Computed values

compound, case, method, remark, result
"hydroxylated monoclinic HfO2(-111), with 2.3 terminal OH and 2.3 bridging OH per nm²", "C atom (bonded to H and 2 C; one of 3 alike) of intact adsorbed pyridine, coverage 0.76 per nm²", r2SCAN ΔSCF on r2SCAN+rVV10 geometries, "its lab check passed, but had no case like this", "E_B(C 1s) (adsorbate-free surface E_vac = 0, calibrated to one experimental line) 290.78 eV"
"e + SiH2Cl → Cl + SiH2+ + 2e (dissociative ionization, gas phase)", -, B2GP-PLYP-D3(BJ)//ωB97X-D3(BJ), not checked against measurements, minimum energy thermochemically required for the reaction at 0 K 12.62 eV